Simulation summary

triclinic ZnSbO₃F in P1̄ by r2SCAN+rVV10 => formation energy -1.88 eV per atom
orthorhombic SmCoGe₂ in Cmcm by r2SCAN meta-GGA => formation energy -0.61 eV per atom
monoclinic Li₂ZnSiS₄ in Pc by r2SCAN meta-GGA => formation energy -1.18 eV per atom
Y3TaO7 in C2221 by r2SCANh => formation energy -3.74 eV per atom
BSe in R-3m by r2SCAN+rVV10 => formation energy -0.23 eV per atom
rhombohedral Y₂(CN₂)₃ in R3̄c by HSE06 hybrid DFT => formation energy -0.84 eV per atom
ZrSiS in P4/nmm by r2SCAN meta-GGA => formation energy -1.36 eV per atom
orthorhombic LiNiN in Pmc2₁ by r2SCAN meta-GGA => formation energy -0.11 eV per atom
CsC8 in Fddd by r2SCAN meta-GGA => formation energy -0.08 eV per atom; vs expt.: CsC8 (phase not stated): formation enthalpy -84.5 kJ/mol (from graphite and excess metal)
orthorhombic Ba₅MgSc₂Mo₂O₁₅ in Immm by HSE06 hybrid DFT => formation energy -2.88 eV per atom
orthorhombic Hf₂Ta₂O₉ in Ima2 by r2SCAN meta-GGA => formation energy -3.39 eV per atom
tetragonal Ta₄WMo₂As₂ in I4/mmm by r2SCAN+rVV10 => formation energy -0.24 eV per atom